Crystal & Symmetry & Method & Remark & Formation enthalpy [eV atom⁻¹] \\
\hline
NaK2NF6 & No. 225 & r2SCAN meta-GGA & - & -1.72 \\
Al2GaCo & No. 63 & HSE06 hybrid DFT & - & -0.19 \\
Zn3Hg5Se4Te4 & Cm & TPSS & doubtful: it includes the strain energy of another functional's geometry & -0.26 \\
Zn2AuMgGe & No. 107 & r2SCAN meta-GGA & - & -0.18 \\
CoSbTe & Pmn21 & HSE06 hybrid DFT & doubtful: it includes the strain energy of another functional's geometry & -0.23 \\
SnPdTi6 & No. 147 & optB88-vdW & doubtful: it includes the strain energy of another functional's geometry & -0.31 \\
Ta2WVTe8 & P3m1 & SevenNet-0 (machine-learned potential) & doubtful: it includes the strain energy of another functional's geometry & -0.32 \\
Sr2YScAu4Zn4 & C2/m & vdW-DF3-opt1 & doubtful: it includes the strain energy of another functional's geometry & -0.64 \\